First-principles data

Crystal  System  Theory  Remark  Result
free-standing Hf0.5Zr0.5O2 slab (parent phase: monoclinic P21/c, orientation: (110), cation layers: 12)  alternating Hf and Zr planes, bare surfaces  r2SCAN+rVV10  not checked against measurements  mean bond length in cation layer 7 (counted from the face with the higher vacuum level) 2.134 Å; mean bond length in cation layer 8 (counted from the face with the higher vacuum level) 2.133 Å; mean bond length in cation layer 9 (counted from the face with the higher vacuum level) 2.132 Å; mean bond length in cation layer 10 (counted from the face with the higher vacuum level) 2.126 Å; mean bond length in cation layer 11 (counted from the face with the higher vacuum level) 2.130 Å; mean bond length in cation layer 12 (counted from the face with the higher vacuum level) 2.072 Å
T-phase (P42/nmc) HfO2 (112) film with 8 layers of metal ions and vacuum on both sides  hkl for a 3.6 × 3.6 × 5.2 Å cell, ε_biax = +1.5%, bare  r2SCAN+rVV10  not checked against measurements; it may have no barrier to the lower form; only metastable  mean bond length in cation layer 7 (counted from the face with the higher vacuum level) 2.183 Å; mean bond length in cation layer 8 (counted from the face with the higher vacuum level) 2.024 Å
freestanding (101)-oriented ZrO2 thin film 8 cation layers thick, cut from the ferroelectric orthorhombic Pca2_1 phase  polar c axis, coverage of 4 H2O per 37 Å² on each face  r2SCAN+rVV10  not checked against measurements; it may have no barrier to the lower form; only metastable  mean bond length in cation layer 7 (counted from the polarization's positive face) 2.144 Å; mean bond length in cation layer 8 (counted from the polarization's positive face) 2.139 Å